At the PET-MAD-S 1.6 (machine-learned potential) level, Ag2ZnI4 in Aem2 shows an energy of formation of -0.6 eV/atom.

At the DFT-PBEsol level, TiMnFe2Ir2Al2 in Fmm2 shows an energy of formation of -0.6 eV/atom.

According to WC, In5Ga3As8 in Pmm2, no. 25 (Pmm2 order with 38% unlike pairs) (remark: doubtful: it includes the strain energy of another functional's geometry) has an energy of formation of -0.2 eV/atom.

At the BEEF-vdW level, CoPtAl2 in P1, no. 1 (remark: doubtful: it includes the strain energy of another functional's geometry) shows an energy of formation of -0.7 eV/atom.

At the rVV10 level, C2H6S6 in P2_1/c, no. 14 shows an energy of formation of 0.0 eV/atom.

At the MACE-MPA-0 (machine-learned potential) level, LiBa2O6Br in Fm-3m, no. 225 shows an energy of formation of -1.5 eV/atom.

According to rev-vdW-DF2, vacancy-ordered double perovskite Rb2PdBr6 has an energy of formation of -1.3 eV/atom.

At the DFT-r2SCAN level, Si5Se6 in C2/m shows an energy of formation of 0.0 eV/atom.

At the PBEsol+D3(BJ) level, C16H14IN3O2 in P1 (remark: doubtful: it includes the strain energy of another functional's geometry) shows an energy of formation of -0.1 eV/atom.

At the DFT-r2SCAN level, HgCd6Te7 in I-4m2, no. 119 shows an energy of formation of -0.5 eV/atom.

According to SevenNet-0 (machine-learned potential), LaLuK2F8 in P4/mmm, no. 123 has an energy of formation of -3.7 eV/atom.

According to DFT-HSE06, CaB2Se4 in I4/m, no. 87 has an energy of formation of -0.7 eV/atom.

At the DFT-r2SCAN level, Cd3Zn4S3Se4 in R3m shows an energy of formation of -0.6 eV/atom.

According to DFT (LDA), Zn2PtO4 in Cmmm, no. 65 (remark: doubtful: it includes the strain energy of another functional's geometry) has an energy of formation of -1.3 eV/atom.

At the optB86b-vdW level, LaZnAl2Sn in I4mm, no. 107 (remark: doubtful: it includes the strain energy of another functional's geometry) shows an energy of formation of -0.4 eV/atom.

At the DFT-r2SCAN level, Li2BaAsP in I4mm, no. 107 shows an energy of formation of -1.0 eV/atom.